Calculated properties

compound, system, functional, remark, result
an isolated pair of neutral Nb and In atoms, "lowest electronic state found, head-on collision, by centre-of-mass energy", scalar-relativistic CCSD(T), not checked against measurements, internuclear separation at closest approach for E = 3000 eV 0.4946 Å
isolated K⁰–Hg⁰ atom pair, "b = 0 trajectory on the lowest electronic state found, as a function of relative translational energy", scalar-relativistic r²SCAN, not checked against measurements, internuclear separation at closest approach for E = 1 eV 2.528 Å; internuclear separation at closest approach for E = 3 eV 2.188 Å; internuclear separation at closest approach for E = 10 eV 1.780 Å; internuclear separation at closest approach for E = 30 eV 1.449 Å; internuclear separation at closest approach for E = 100 eV 1.128 Å; internuclear separation at closest approach for E = 300 eV 0.871 Å
an isolated pair of neutral Nb and Xe atoms, "lowest electronic state found, head-on collision, by centre-of-mass energy", scalar-relativistic Hartree-Fock, not checked against measurements, internuclear separation at closest approach for E = 1000 eV 0.713 Å; internuclear separation at closest approach for E = 3000 eV 0.509 Å
isolated H⁰–Ne⁰ atom pair, "b = 0 trajectory on the lowest electronic state found, as a function of relative translational energy", scalar-relativistic ωB97M-V, not checked against measurements, internuclear separation at closest approach for E = 1 eV 1.439 Å; internuclear separation at closest approach for E = 3 eV 1.046 Å; internuclear separation at closest approach for E = 10 eV 0.668 Å; internuclear separation at closest approach for E = 30 eV 0.473 Å; internuclear separation at closest approach for E = 100 eV 0.3111 Å; internuclear separation at closest approach for E = 300 eV 0.1886 Å
an isolated pair of neutral Si and Lu atoms, "lowest electronic state found, head-on collision, by centre-of-mass energy", scalar-relativistic ωB97M-V, not checked against measurements, internuclear separation at closest approach for E = 1 eV 1.926 Å; internuclear separation at closest approach for E = 3 eV 1.786 Å; internuclear separation at closest approach for E = 10 eV 1.557 Å; internuclear separation at closest approach for E = 30 eV 1.309 Å; internuclear separation at closest approach for E = 100 eV 1.037 Å; internuclear separation at closest approach for E = 300 eV 0.787 Å
isolated Sn⁰–La⁰ atom pair, "b = 0 trajectory on the lowest electronic state found, as a function of relative translational energy", scalar-relativistic r²SCAN, not checked against measurements; r2SCAN's free La atom has a configuration that isn't the lowest in CCSD(T), internuclear separation at closest approach for E = 1 eV 2.178 Å; internuclear separation at closest approach for E = 3 eV 2.078 Å; internuclear separation at closest approach for E = 10 eV 1.872 Å; internuclear separation at closest approach for E = 30 eV 1.612 Å; internuclear separation at closest approach for E = 100 eV 1.285 Å
isolated Sc⁰–Hg⁰ atom pair, "b = 0 trajectory on the lowest electronic state found, as a function of relative translational energy", scalar-relativistic PBE0, not checked against measurements, internuclear separation at closest approach for E = 1 eV 2.354 Å; internuclear separation at closest approach for E = 3 eV 2.067 Å; internuclear separation at closest approach for E = 10 eV 1.742 Å; internuclear separation at closest approach for E = 30 eV 1.437 Å; internuclear separation at closest approach for E = 100 eV 1.126 Å; internuclear separation at closest approach for E = 300 eV 0.875 Å
isolated As⁰–Hg⁰ atom pair, "b = 0 trajectory on the lowest electronic state found, as a function of relative translational energy", scalar-relativistic CCSD(T), not checked against measurements, internuclear separation at closest approach for E = 1000 eV 0.690 Å; internuclear separation at closest approach for E = 3000 eV 0.508 Å